BN (F-43m), interstitial copper atom (Cu_i), charge -1 / hybrid DFT (HSE06) (remark: from a small supercell, whose images affect the defect strongly) / Cu self-force constant along the softest principal axis: 21.9 eV/Å² / on-site force constant of Cu along the intermediate principal axis: 24.3 eV/Å² / maximum principal value of the onsite force-constant tensor Φ_ii of the copper atom: 44.3 eV/Å²